Simulation summary

## Si [Fd-3m, No. 227], tin at a substitutional silicon site at the extrinsic stacking fault on the (111) plane, defect charge of 0
r2SCAN (VASP) results
remark: not checked against measurements
segregation energy at the site closest to the fault plane (negative = bound): -0.012 eV
ΔE_seg (most favorable site near the fault, negative = segregation favored): -0.055 eV
change in fault energy per 1% of sites, estimated for a dilute random solid solution: -0.8 mJ/m²